## CaCu6Ge2 (R-3m, #166), (10-17) surface
r²SCAN results
WF: 4.0 eV

## NaTl3Th2Te6 (C2/m, #12), (001) surface
r2SCAN+rVV10 results
remark: may be polar
surface energy σ: 0.7 J/m²

## NdCdAsO (P4/nmm)
r²SCAN results
mass density: 7.16 g cm⁻³
formation energy with respect to competing phases: -36 meV atom⁻¹

## Zn3Mo2O9 (P21/m, #11)
r²SCAN results
optical dielectric constant: 3.49
wavenumber of the lowest optical phonon at the Γ point: 60 cm^-1
max. Gamma-point phonon frequency (incl. LO/TO splitting): 1006 cm^-1

## Ba2YReO6 (Fm-3m)
Meep, on r2SCAN results
extinction ratio of the wire-grid polariser at a wavelength of 365 nm: 2.7 dB
wire-grid polarizer transmittance at 365 nm: 91 %

## CaS (F-43m)
r²SCAN results
mass density: 1.93 g cm⁻³
formation energy with respect to competing phases: 319 meV atom⁻¹
crystal binding energy relative to isolated atoms: 4.66 eV/atom
measured: CaS (oldhamite, cubic, Fm-3m): density 2.59 g/cm³; CaS (rock salt, Fm-3m): cohesive energy 4.751 eV per atom

## Mg2Ge3O8 (C2/m)
G0W0 with the Bethe-Salpeter equation (from r2SCAN) results
lowest direct excitonic transition energy from G₀W₀ and the Bethe–Salpeter equation: 6.23 eV
calculated binding energy of the exciton associated with the optical gap: 0.45 eV

## InSe3 (P1)
a photodiode's simulation (drift-diffusion, with HSE06's gap and carriers and r2SCAN+rVV10's spectrum) results
bandwidth × quantum efficiency: 0.00 GHz
quantum efficiency at a wavelength of 980 nm: 0.00 %

## Cd2TeS (P-4m2, #115)
HSE06 results
calculated lowest direct bandgap: 1.38 eV

## Mg8Ga (I4/mmm, #139)
r2SCAN, with independent particles results
extinction coefficient k of the film at 365 nm: 3.37
n_film(365 nm): 0.35

## K6CoS4 (P63mc, #186)
HSE06 results
calculated electronic band gap: 2.8 eV

## Na2ZnSi3O8 (P21, #4)
HSE06, without spin-orbit coupling results
calculated band gap energy Eg of the photodiode material: 5.86 eV